Computed values

| crystal | space group | case | functional | remark | result | experiment |
|---|---|---|---|---|---|---|
| Sn2Ge4SeTe5 | P3m1 | - | PET-MAD-S 1.6 (machine-learned potential) | - | c44 28.43 GPa; ν (Hill average) 0.203; longitudinal acoustic velocity (polycrystalline average) 3.036 km/s; polycrystalline shear wave velocity 1.853 km/s; Debye temperature from elastic constants 198.4 K | - |
| Pd6AgAu3Sn2 | Cm | - | PET-MAD-S 1.6 (machine-learned potential) | - | ΔEf -0.3 eV atom⁻¹ | - |
| ScInCs2S4 | P-3m1 | - | vdW-DF-cx | - | V/N 26 Å3/atom | - |
| Pb3PtSeTe3 | R3m | - | SevenNet-l3i5 (machine-learned potential) | doubtful: it relaxed to a cell whose proportions differ from the given one's by over 8% | lowest zone-center optical phonon frequency (negative if imaginary) 23.12 cm⁻¹ | - |
| gallium niobate (GaNbO4) | F-43m | - | DFT (PBEsol) | without LO-TO splitting | ω_max(Γ) 1013 cm⁻¹ | - |
| CaAg4As2 | R-3m | - | PET-OMat-S (machine-learned potential) | - | lowest zone-center optical phonon frequency (negative if imaginary) 48.57 cm⁻¹ | - |
| zinc silicate (Zn2SiO4) | I-42d | - | r2SCAN+D3(BJ)-ATM | - | static dielectric constant κ 9 | Zn2SiO4 (willemite, R-3): static permittivity = 6.6 (ceramic, microwave frequency) |
| ordered Mg0.2Cd0.2Zn0.6Se | Imm2 | - | DFT (PBEsol) | - | polycrystalline shear wave velocity 2.084 km/s; Debye temperature from elastic constants 240.7 K | - |
| BiAlO3 | C2/m | - | r2SCAN meta-GGA | - | D_calc 7.746 g/cm³; ⟨dNN⟩ 1.935 angstrom; a-axis lattice constant 9.666 angstrom; lattice parameter b 3.876 angstrom; c lattice constant 6.581 angstrom; interaxial angle β in the conventional cell 99.08 deg | BiAlO3 (perovskite, R3c): density = 8.201 g/cm³ (from unit-cell volume) |
| CdMg6O7 | I4/mmm | lattice fixed to that of Mg6ZnO7 | HSE06 hybrid DFT | - | calculated band-gap energy 3.3 eV | - |
| Sn2GaAgBa | I4mm | - | DFT (PBEsol) | - | average DOS within approximately ±0.2 eV of the Fermi level 0.338 states/eV per atom; polycrystalline shear modulus in the Voigt-Reuss-Hill approximation 23.14 GPa; Hill-averaged Young's modulus 60.92 GPa; c11 71.52 GPa; c12 47.19 GPa; c13 45.56 GPa | - |
| IrPtCu | P4/nmm | - | DFT (PBEsol) | - | lowest zone-center optical phonon frequency (negative if imaginary) 78.02 cm⁻¹ | - |
| ZrIn2ZnN4 | I-4 | - | r2SCAN meta-GGA | - | ΔEf -0.5 eV atom⁻¹ | - |
| Hf4N | Pm-3m | - | MS-PBEl | - | V/N 18 Å3/atom | - |
| ordered NaBeSb0.5As0.5 | P-6m2 | SL with (m, n) = (1, 1) | DFT-LDA | - | ΔEf -0.2 eV atom⁻¹ | - |
| Al6PAs5 | P3m1 | - | r2SCAN meta-GGA | - | effective mass of electrons 0.39 mₑ | - |
| CdAg2SiSeTe3 | Cm | biaxially strained by -2.4% in the (100) plane | HISS | - | V/N 29 Å3/atom | - |
| TiHf2Se3Te3 | P3m1 | under 0.5 GPa | r2SCAN+D3(BJ) | - | lowest zone-center optical phonon frequency (negative if imaginary) 19.46 cm⁻¹ | - |
| lanthanum fluorosulfide (LaSF) | R-3m | - | DFT (PBEsol) | without LO-TO splitting | ω_max(Γ) 373 cm⁻¹ | - |
| Ca2Rh3As | R-3m | +1% biaxial strain in the (0001) plane | r2SCAN meta-GGA | - | V/N 18 Å3/atom | - |
| ordered K1.5Na0.5Se | P-4m2 | lattice fixed to that of K3NaTe2 | HSEsol | - | calculated band-gap energy 2.4 eV | - |
| ordered KNaS0.5Te0.5 | P4mm | - | DFT (PBEsol) | - | lowest zone-center optical phonon frequency (negative if imaginary) 60.47 cm⁻¹; mean electronic dielectric constant ε∞ 4.037; direction-averaged n(0) 2.009 | - |
| In2Ag2MgSr | P-3m1 | - | DFT (PBEsol) | - | lowest zone-center optical phonon frequency (negative if imaginary) 51.82 cm⁻¹; phonon-limited in-plane resistivity ρab at 300 K 12.61 μΩ-cm; c-axis ρe-ph at 300 K 53.88 μΩ-cm; λ 0.450; electronic mean free path at T = 300 K 9.501 nm | - |
| beryllium telluride (BeTe) | F-43m | biaxially strained by +1% in the (111) plane | r2SCAN meta-GGA | - | a-axis lattice constant 5.693 angstrom; D_calc 4.917 g/cm³; ⟨dNN⟩ 2.452 angstrom; distance from tellurium to the closest atom in its first coordination shell 2.452 angstrom; maximum first-shell bond length around tellurium 2.470 angstrom; out-of-plane strain normal to (111) -0.379 % | unstrained BeTe (sphalerite, F-43m): a = 5.626 Å (298 K); unstrained BeTe (zincblende, F-43m): density = 5.09 g/cm³ (calculated density) |